Simulation summary

With HSE06 hybrid DFT, we obtain for a N atom occupying an O lattice site in Pb6B10O21 (space group P-1) (Wyckoff site 2i, x = 0.26, y = 0.68, z = 0.89) (remark: further charges may be stable) a (-/0) level relative to the valence band maximum of 1.77 eV and a (-/0) level's depth below the conduction band minimum of 2.59 eV.
Calculations on the (1 0 -1) facet of Ca2MnAl2Si3O13H (space group P21/m) (terminated by half a plane of Al, with O beneath) with r2SCAN+U yield a Δz of surface Al (positive away from the slab center) of -1.45 angstrom.